gas-phase reaction Al(C2H5)2(hfac) → AlH(C2H5)(hfac) + C2H4, hfac: hexafluoroacetylacetonate
functional: PBE0-D3(BJ)
remark: the same calculation in ωB97M-V missed its lab check on main-group barriers
ΔH‡(298 K), single step: 208.9 kJ mol⁻¹
entropy of activation at 298 K and 1 bar for a single step: -5 J/(mol K)

one V atom on unsupported perfect graphene
functional: r2SCAN+rVV10
remark: this method missed its lab check
E_sheet + E_free atom − E_sheet+atom at the most stable site: 1.08 eV
penetration transition-state energy vs. free atom: 5.63 eV
ΔE at the most stable site vs. bulk V: 3.83 eV
transition-state energy for passing through the sheet, relative to bulk V: 10.54 eV

Sn5Ir6B2 [P-62m, hexagonal], r2SCAN-optimized geometry
functional: PBEsol + Boltzmann transport with a constant mean free path
remark: the same calculation in r2SCAN missed its lab check
weak-field ordinary Hall coefficient at 295 K with the magnetic field along the a axis: 1.57 ×10⁻¹⁰ m³/C
normal Hall coefficient at 295 K in a weak magnetic field parallel to c (negative for n-type conduction): 0.150 ×10⁻¹⁰ m³/C
ordinary R_H at 295 K (low-field limit, directional average, negative if electron-like): 1.10 ×10⁻¹⁰ m³/C

molecular N2 interstitial defect in a-InGaZnO4 cooled at a rate of 270 K ps⁻¹, q = 0, N2 molecule with no N–metal bonds
functional: DFT (r2SCAN)
remark: a learned potential made the glass
r(N–N): 1.093 Å
highest harmonic vibrational frequency of the defect atoms (host fixed): 2404 cm-1
average partial charge of that nitrogen from Bader analysis: -0.03 e

pristine (111) facet of Cu, ordered monolayer of the amine C4H11N (R-NH2 → RNH2*, R = butyl), 4.55 molecules per square nanometre, with 1 in the computational cell
functional: r2SCAN+rVV10 on rev-vdW-DF2 geometries
remark: not checked against measurements
reaction energy per molecule relative to the uncoated surface and gas-phase molecules (negative = favorable): -0.96 eV
substrate work function before coating: 4.96 eV

an extra Ru atom in fluorosilicate glass (SiOF) with 7% F, mean over cells' lowest sites
functional: r2SCAN+rVV10 on r2SCAN geometries
remark: not checked against measurements; the glass is a bond-switching model
(2+/+) charge transition level above the VBM: 1.37 eV
(+/0) charge transition level above the VBM: 3.72 eV
(0/-) charge transition level above the VBM: 4.68 eV

reaction Ti(N(CH3)2)* → Ti* + N(CH3)2* on Si-terminated C49-TiSi2(021) (axes a < c < b)
functional: optB88-vdW//rev-vdW-DF2
remark: this method puts whole depositions too far uphill
surface reaction energy ΔE, each adsorbate in its own cell: 0.30 eV

individual Na atom on a free-standing 1H-MoSe2 membrane with a defect cut from its upper face by removing one Mo and three Se atoms bonded to it
functional: RPBE on r2SCAN+rVV10 geometries
remark: not checked against measurements
top-to-bottom penetration barrier (E_b) from the as-landed adsorbed state: 1.25 eV
through-sheet diffusion barrier from below, starting at the landing site: 1.21 eV

OH-terminated wz-CoO(0001), 5.7 bridge-bonded OH per nm², a model for cobalt's native oxide, reaction [C2H3O2]* + Hf(NMe2)4 → NMe2* + [C2H3O2]Hf(NMe2)3* (Hf(NMe2)4 = tetrakis(dimethylamido)hafnium) at a full inhibitor layer of acetic acid (bound by AcOH + OH* → C2H3O2* + H2O; 5.7 per nm²), 1.40 nm² periodic slab model
functional: r2SCAN+rVV10
remark: not checked against measurements
ΔE, separated reactants → adsorbed products: 0.05 eV

rs-Al0.67Sc0.33N with 4.17 cation% Lu, cell and ions relaxed to zero stress, single Al30Sc16Lu2N48 SQS cell
functional: HSE06 on r2SCAN+rVV10 geometries
remark: not checked against measurements
valence band offset relative to the wurtzite phase (anion-aligned): 1.21 eV
LUMO level relative to the wurtzite phase's LUMO, aligned at the anions: -1.07 eV

isolated neutral N–Rb atom pair, lowest-lying state found, unrestricted orbitals
functional: scalar-relativistic LDA
remark: unlike r2SCAN's
N↑ − N↓ at 1.8 Å separation: 0.00

pseudomorphic Ti on Al(110)
functional: r2SCAN+rVV10
misfit strain ε_m, fcc (110) reference at equal volume per atom (tensile positive): -2.6 %

methylated a-SiO2 (SiOCH model) with 2.8 Si-CH3 and 1.4 OH per nm², reaction O-H* + Ru(cymene)(chd) → O-Ru(cymene)(chd·H)* (Ru(cymene)(chd) = (1,3-cyclohexadiene)(p-cymene)ruthenium) at a full inhibitor layer of (dimethylamino)trimethylsilane (bound by SiMe3(NMe2) + H* → SiC3H9* + C2H7N; 0.7 per nm²), in-plane cell area 1.45 nm², pressure of the gas 10 Pa
functional: transition-state theory on ωB97M-V//r2SCAN+rVV10
remark: not checked against measurements; from a constrained structure, not a true saddle; one patch of a glass that a learned potential made; the product can fall back, so it assumes a further step that takes 1 s; the slab may have a lower form; with estimated vibrations
log10 of the net turnover frequency in s⁻¹ at 150 °C, neglecting competing reactions: -14.0
log10 of the net turnover frequency in s⁻¹ at 250 °C, neglecting competing reactions: -12.2
log10 of the net turnover frequency in s⁻¹ at 350 °C, neglecting competing reactions: -12.5

gas-phase reaction ZnCl2(NH3) → ZnCl2 + NH3
functional: a collision-limit estimate on PBE0-D3(BJ)
remark: not checked against measurements
upper bound on log10(k∞/s⁻¹) at 200 °C: 5.9
upper bound on log10(k∞/s⁻¹) at 300 °C: 7.6
upper bound on log10(k∞/s⁻¹) at 400 °C: 8.7

a-In–Ga–Zn–O with cation ratio In:Ga:Zn = 1:3:2, O atom (neighbours Ga at 1.89 Å (which has 4 O), Ga at 1.90 Å (4 O), Zn at 2.26 Å (5 O), In at 2.37 Å (4 O); 2.73 Å from the defect) at an O vacancy (charge +1; the missing O was bonded to 1 In and 2 Ga; nearest metals In at 2.1 Å, Ga at 2.1 Å, Ga at 2.8 Å, Ga at 3.2 Å and Ga at 3.3 Å)
functional: DFT (r2SCAN)
remark: a learned potential made the glass; it may ionize in a larger cell; this form is never the stable one in HSE06
atomic s spin population ρ_s in the PAW sphere: 0.016 electrons
p-projected spin density integrated over the atomic PAW sphere: 0.055 electrons

C [Fd-3m], B on C's site next to a vacancy of C, in its lowest form at each charge
functional: DD-r2SCAN
relaxation volume ΔV_rel of the +1 charge state, Fermi energy at the valence band edge: 1.6 Å3
defect relaxation volume in charge state +1 at E_F = E_CBM: 2.4 Å3
biaxial strain coefficient of the formation energy ((001) plane, tensile strain positive) in charge state +1, Fermi energy at the valence-band maximum: -83 meV/%
dE_f/dε for uniaxial stress ∥ [110] (ε > 0 in tension, q = +1, E_F = E_VBM, min. over orientations): -62 meV/%
max ∂E_form/∂ε for [110] uniaxial stress, tension positive, maximum taken over orientations, charge state q = +1, ε_F = VBM: -20 meV/%